Within PBEsol, the N_S defect in Sc₂S (P6₃mc) (1-in-8 replacement) is found to have an energy of substitution of 0.19 eV.

KZrF5 (Immm) was studied in PBEsol (remark: doubtful), where its effective mass of electrons equals 2.70 m_e.

IrSc₂Mg (110) (Fm3̄m) (film thickness 7.0 Å) was studied in HSE06, where its calculated VBM–CBM gap equals 0.00 eV.

Within LDA, the Cl_S defect (site 3 of 3) in ordered ZnS₀.₆Te₀.₄ (R3m) (1-in-12 replacement) is found to have a calculated energy gap between occupied and unoccupied states of 0.000 eV.

Within PET-MAD-S 1.6 (machine-learned potential), Sn₃PdLa₃Ge₂ (P6̄2m) (remark: without LO-TO splitting) is found to have a highest Γ-point phonon frequency of 150 cm-1.

HgP₂ (Cm) was studied in HISS+SOC, where its calculated VBM–CBM gap equals 0.67 eV.

Within PBEsol, WCoCa₂O₆ (Fm3̄m) (remark: doubtful: the cell isn't fully relaxed) is found to have an E_f of -2.31 eV/atom.

W₂Ta₅Ti₅ (C2/m) was studied in r2SCAN, where its length of lattice vector a equals 13.77 angstrom, its unit-cell parameter b equals 4.579 angstrom and its cell parameter along the c axis equals 7.952 angstrom.

A film with its surfaces parallel to the (001) planes of GaNiO₃ (~9 Å thick ({0001} of the parent hexagonal lattice)) was studied in r2SCAN, where its maximum spin magnetic moment on a single atom equals 1.642 μ_B.

W substituting for Ga in InGaZnO4 (R3m) (1 in 4) was studied in r2SCAN, where its length of lattice vector a equals 3.358 angstrom, its cell parameter along the c axis equals 25.97 angstrom, its avg. dopant–NN distance (5 neighbors) equals 1.983 angstrom and its relative variation of the volume per atom equals 3.687 %.

Within HSE06, PtCsF₆ (112̄0) (R3̄m) (film thickness 12.0 Å) (remark: doubtful: it includes the strain energy of another functional's geometry) is found to have a surface energy σ of 0.00 J m⁻².

ordered In₀.₅Ga₀.₅S₀.₂₅Te₀.₇₅ (112̄0) (R3m) (film thickness 6.2 Å) was studied in HSE06 (remark: doubtful: it includes the strain energy of another functional's geometry), where its surface energy σ equals 0.15 J m⁻².

The neutral v_Sn defect (next to 1 Ge and 3 Sn) in Sn₅SiGe₆ (P1) (calculated in a cell of 24 atoms) was studied in LDA, where its N(E) within ~0.4 eV of EF equals 0.276 states/eV per atom.

Within PBEsol, In₄RhLa₃ (Im3̄m) (remark: doubtful: the cell and its end members may not have kept one structure) is found to have a mixing enthalpy with respect to Pm3̄m RhIn and Pm3̄m LaIn of 304.4 meV per atom.

Within r2SCAN+rVV10, the neutral v_I defect in calcium iodide (R3̄m) (calculated in a cell of 36 atoms) is found to have a total magnetization of the cell of 1 μ_B and a maximum spin magnetic moment on a single atom of 0.084 μ_B.

Within PBEsol, Pb₄AsI₅ (010) (C2/m) (film thickness 8.9 Å) is found to have a surface energy σ of 0.23 J m⁻².

Within PBEsol, a neutral Si vacancy in Zr6CoSi2 (P31m) (27-atom cell, from the pure elements) is found to have a defect formation enthalpy ΔHf of 3.76 eV.

Within optB88-vdW, a (100) film of Na4InBr5 (about 14 Å thick ({310} on the underlying cubic axes), with K for the outermost Na) is found to have a calculated VBM–CBM gap of 2.13 eV.

ZnHgBeS₃ (100) (Imm2) (film thickness 7.4 Å) was studied in OFR2, where its CBM depth below vacuum equals 3.98 eV.

Within MACE-MPA-0 (machine-learned potential), Pd₂PtFe₉ (P3̄m1) is found to have an atomic volume of 13.0 Å³/atom.

Within PBEsol, the Al_In defect in InCo₂Y (Pmma) (1-in-8 replacement) is found to have an energy of substitution of -0.15 eV.

Sn₂Mg₂Sr (100) (P4/nmm) (film thickness 4.7 Å) was studied in MS-PBEl, where its calculated VBM–CBM gap equals 0.00 eV.

Within r2SCAN+rVV10, MnHfF6 (R-3) (remark: doubtful: it relaxed to a cell whose proportions differ from the given one's by over 8%) is found to have a calculated maximum bandgap in the neighbourhood of the Fermi energy of 4.025 eV and a calculated energy gap between occupied and unoccupied states of 4.025 eV.

The neutral Hg_Te defect (site 6 of 6) in Hg₅CdTe₆ (P1) (calculated in a cell of 24 atoms) was studied in r2SCAN, where its mean radial shift ⟨Δr⟩ of the defect's first neighbours (negative if inward) equals 0.030 angstrom and its max. displacement of host atoms equals 0.337 angstrom.

Within HSE06, the Sb_Sn defect in Sn₄Pt₄Ba₃ (I4̄3m) (12.5% Sb-doped) is found to have a N(E) within ~0.4 eV of EF of 0.463 states/eV per atom.

Within r2SCAN, CuRb₄CsSb₂ (R3̄m) is found to have an E_f of -0.48 eV/atom.

AgPt₂Se₃ (P3̄m1) was studied in HSE06, where its calculated VBM–CBM gap equals 0.69 eV.

pyrite-type iron ditelluride (001) (film thickness 9.3 Å) was studied in r2SCAN, where its calculated smallest direct gap equals 0.627 eV.

Within r2SCAN, Ru substituting for Ir in CrIr3 (Pm-3m) (1 in 24) (remark: doubtful) is found to have a N(E) within ~0.4 eV of EF of 0.701 states/eV per atom, a spin polarization near EF of 30.69 %, a total magnetization of the cell of 10.99 μ_B and a maximum spin magnetic moment on a single atom of 2.417 μ_B.

Within MACE-MPA-0 (machine-learned potential), MoZrO₄ (I4₁/amd) (remark: without LO-TO splitting) is found to have a highest Γ-point phonon frequency of 629 cm-1.

Within PBEsol, Al₈C₂S₅O₃ (P1) is found to have a hole effective mass mh* harmonically averaged over directions of 1.429 m_e.

Pb₄BaSe₅ (010) (Immm) (film thickness 12.4 Å) was studied in BEEF-vdW (remark: doubtful: it includes the strain energy of another functional's geometry), where its surface energy σ equals 0.26 J m⁻².